{"formula": "CdMg3ZnS2Te3", "sg": "Cm", "case": "(001) plane strained biaxially by -2.4%", "xc": "LDA", "strain energy [meV/atom]": 6.219, "average in-plane stress (tensile positive) [GPa]": -1.511}
{"formula": "Ga4Al2P3As3", "sg": "P-4m2", "case": "uniaxially strained by +3% along [100]", "xc": "GFN1-xTB (tight binding)", "strain energy [meV/atom]": 5.082, "applied uniaxial stress (σ > 0 for tension) [GPa]": 2.420}